Computed values

Q: What does DFT (r2SCAN) give for NZP-type RbHf2P3O12?
A: The mean atomic volume is 14.7 Å³/atom.

Task: estimate the DFT (r2SCAN) result for Sc39N34 (P-3m1).
Answer: number of electrons in occupied 3d states per Sc atom 1.5, occupied Sc 3d band centre relative to E_F -3.04 eV, number of electrons in occupied 2p states per N atom 4.3 and occupied N 2p band centre relative to E_F -3.35 eV

Q: What does r2SCAN+U give for triclinic actinium neptunium oxide Ac5Np2O12 (P1)?
A: The number of electrons in occupied 6d states per Ac atom is 1.0, the DOS-weighted average of E − E_VBM over occupied Ac 6d states is -2.99 eV, the number of electrons in occupied 5f states per Ac atom is 0.4, the DOS-weighted average of E − E_VBM over occupied Ac 5f states is -2.44 eV, the number of electrons in occupied 6d states per Np atom is 1.5 and the DOS-weighted average of E − E_VBM over occupied Np 6d states is -4.15 eV.

Task: estimate the DFT (r2SCAN) result for rhombohedral intermetallic ScCu4Ga2 (R-3m).
Answer: Sc-3d N(E_F) per eV per Sc atom 1.01, Cu-3d N(E_F) per eV per Cu atom 0.15, Ga-4s N(E_F) per eV per Ga atom 0.033 and Ga-4p N(E_F) per eV per Ga atom 0.73

Task: estimate the r2SCAN+rVV10 result for trigonal ordered Hf0.2Ti0.8Se2 (P-3m1).
Answer: ω_p 0.97 eV, Fermi-surface rms average of v_F 2.76 ×10⁵ m/s, ρλ 170 ×10⁻¹⁶ Ω m², minimum plasma frequency 0.29 eV, maximum Drude plasma frequency 1.17 eV and figure of merit ρλ along the optimal transport axis 120 ×10⁻¹⁶ Ω m²

Q: What does r2SCAN+rVV10 give for monoclinic dysprosium protactinium selenide DyPaSe4 (C2/m)?
A: The m_h* (5° from c*) is 0.40 m₀, the m_h* along b is 0.63 m₀ and the hole effective mass at 5 degrees from the crystallographic a direction is 1.9 m₀.

Task: estimate the hybrid DFT (HSE06) result for Sr2Sc2Sn2O (I4/mmm).
Answer: calculated SOC-corrected band gap 0.00 eV

Task: estimate the DFT (r2SCAN) result for tetragonal intermetallic Sc9MgHf2 (P4/mmm).
Answer: elastic constant C11 84.2 GPa, elastic constant C12 42.9 GPa, elastic constant C13 50.3 GPa, elastic constant C33 80.2 GPa, elastic constant C44 44.8 GPa and elastic constant C66 51.5 GPa

Task: estimate the DFT (r2SCAN) result for hexagonal iridium germanide IrGe (P63/mmc).
Answer: number of electrons in occupied 5d states per Ir atom 8.1, occupied Ir 5d band centre relative to E_F -3.06 eV, number of electrons in occupied 4s states per Ge atom 1.4, occupied Ge 4s band centre relative to E_F -9.49 eV, number of electrons in occupied 4p states per Ge atom 2.6 and occupied Ge 4p band centre relative to E_F -4.35 eV

Task: estimate the r2SCAN+U result for BaNi3V2O8(OH)2 (R-3m).
Answer: ratio of bulk to shear moduli (K/G) 2.50, longitudinal wave speed c_L 5.84 km/s, speed of sound (transverse waves) 2.98 km/s, mean acoustic wave velocity 3.34 km/s, Debye temp. 440 K and κ_ph,min 1.3 W/m·K

Task: estimate the DFT (r2SCAN) result for orthorhombic intermetallic CaIr2Zn3 (Cmcm).
Answer: mean atomic volume 17.7 Å³/atom

Task: estimate the DFT (r2SCAN) result for tetragonal intermetallic Rh3ZnIn2 (P4/mmm).
Answer: unscreened free-carrier plasma energy ħω_p 4.51 eV, lowest of the three principal unscreened plasma energies 4.06 eV, lowest volume plasmon energy E_p 12.92 eV, quasi-static Q_LSPR (−ε_1/ε_2) at 633 nm 0.02, solar-weighted absorptance of an optically thick sample 45 % and visible light transmission (VLT) through a 10 nm film 25 %

Q: What does r2SCAN+U give for tetragonal magnesium aluminum vanadium oxide Mg30AlVO32 (P4/mmm)?
A: The band gap pressure coefficient is 7.5 meV/GPa, the calculated derivative of the band gap with respect to ln V is -1.24 eV, the slope of ln(magnetic moment) vs. ln(volume) is -0.24 and the bulk modulus is 164 GPa.

Task: estimate the DFT (r2SCAN) result for orthorhombic lanthanum neptunium oxide La3NpO8 (Cmcm).
Answer: energy separation to the next conduction band 0.00 eV, valence-band hole effective mass 3.1 m₀, density of states effective mass of holes 4.5 m₀, effective density of states for holes at T = 300 K 2.4e+20 cm⁻³ and ΔE(VB1–VB2) 0.00 eV

Task: estimate the r2SCAN+U result for monoclinic Cu2K2TeO6 (C2/m).
Answer: Te–O nearest-neighbor distance 1.92 angstrom, Cu–O nearest-neighbor distance 1.99 angstrom and K–O nearest-neighbor distance 2.58 angstrom

Q: What does DFT (r2SCAN) give for LaNiRhSnAs (P4/nmm)?
A: The Fermi-level density of states is 0.57 per eV per atom.

Q: What does r2SCAN shifted to the HSE06 gap give for orthorhombic neodymium yttrium sulfide NdYS3 (Pnma)?
A: The n_∞ is 2.62, the high-frequency relative permittivity is 6.86, the optical constant n at 589 nm is 2.83, the Δn (long-wavelength limit) is 0.040, the birefringence value (Δn) at λ = 589 nm is 0.033 and the lowest photon energy with direct absorption coefficient α_dir ≥ 1 μm⁻¹ is 2.06 eV.

Q: What does DFT (r2SCAN) give for monoclinic hafnium cobalt copper phosphide Hf4CoCuP2 (Pm)?
A: The Co-site μ_spin magnitude (incl. SOC) is 0.61 μ_B.

Task: estimate the r2SCAN+U result for orthorhombic silver nickel gallium fluoride Ag2NiGaF7 (Imma).
Answer: elastic constant C44 36.1 GPa, elastic constant C55 26.4 GPa and elastic constant C66 17.7 GPa

Q: What does r2SCAN+rVV10 give for rhombohedral AgCeTeS (R-3m)?
A: The hole effective mass in the ab plane is 3.7 m₀ and the hole effective mass along the c axis is 4.2 m₀.

Q: What does r2SCAN+U give for orthorhombic calcium titanium oxide CaTi2O4 (Cmcm)?
A: The hole effective mass along the a axis is 4.3 m₀, the hole effective mass along the c axis is 10 m₀ and the m_h* along b is 12 m₀.

Task: estimate the DFT (r2SCAN) result for tetragonal cobalt aluminum silicide Co4Al3Si (P4/mmm).
Answer: G 123 GPa, Young's modulus E 308 GPa, Poisson's ratio (μ) 0.25, density ρ 6.45 g/cm3, bulk modulus 202 GPa and universal anisotropy index A^U 0.35

Q: What does DFT (r2SCAN) give for trigonal ordered LaCo2Ga0.5Al0.5 (P-3m1)?
A: The La local moment is -0.05 μ_B and the Al local moment is -0.04 μ_B.

Task: estimate the hybrid DFT (HSE06) result for monoclinic Rb2CuV2O12P2 (P21/c).
Answer: calculated minimum direct band gap 4.22 eV